When CsC6P in #12 is calculated with r2SCAN+rVV10, the formation energy is -0.1 eV/atom.

When CuAl2-type Zr2Rh is calculated with r²SCAN, the formation energy is -0.6 eV/atom.